- the gas-phase reaction SiCl3(CH2CH2CH3) + Si(OSiH3)3 → SiCl2(CH2CH2CH3) + SiCl(OSiH3)3, second reactant: a molecular model of an E′ centre, which is a threefold Si with an unpaired electron; surface modeled: silica: ωB97M-V//ωB97X-D3(BJ) (remark: not checked against measurements) enthalpy of reaction at 298 K -31.3 kJ/mol, Gibbs free energy change for the reaction at 100 °C and 1 bar -33.6 kJ/mol, Gibbs free energy change for the reaction at 200 °C and 1 bar -34.5 kJ/mol, Gibbs free energy change for the reaction at 300 °C and 1 bar -35.4 kJ/mol, Gibbs free energy change for the reaction at 400 °C and 1 bar -36.4 kJ/mol
- gas-phase reaction Sn(OEt)4 + HF → SnF(OEt)3 + EtOH: r2SCAN-D4//PBE0-D3(BJ) (remark: not checked against measurements) reaction enthalpy at 298 K -32.3 kJ/mol